Mg3WS6 [Fm-3m] / r²SCAN / atomic volume 21.5 A^3/atom
SnMgSe2 [R-3m, rhombohedral] / PBE / calculated smallest direct gap 0.560 eV
WSeTe [Pnma, orthorhombic] / rev-vdW-DF2 / energy relative to the ordered Pnnm structure 5.297 meV atom⁻¹
BaCaHf2O6 [Pm, monoclinic] / SevenNet-l3i5 (machine-learned potential) / modulus of rigidity (Hill average) 37.55 GPa / Hill-averaged Young's modulus 103.6 GPa / Voigt-Reuss-Hill Poisson ratio ν_VRH 0.380 / polycrystalline longitudinal sound velocity 5.173 km s⁻¹ / transverse wave speed c_T in a polycrystalline solid 2.279 km s⁻¹ / Debye temperature from elastic wave velocities 314.3 K